Simulation summary

r2SCAN+rVV10 predicts that lanthanum-doped wurtzite Al₀.₆₇Sc₀.₃₃N (12.5% of cation sites) (relaxed lattice parameters and positions (zero stress), one Al₂₆Sc₁₆La₆N₄₈ SQS, no configurational averaging) (remark: this method missed its lab check) has a k_t^2 of 14.4 %.
HSE06 predicts that wurtzite Al₀.₇₅Sc₀.₂₅N co-doped with Zn on 2.08% of cation sites and O on 2.08% of anion sites (relaxed lattice parameters and positions (zero stress), one Al₃₅Sc₁₂ZnN₄₇O SQS, no configurational averaging) (remark: the same calculation in r2SCAN+rVV10 missed its lab check) has a k_t^2 of 16.5 %.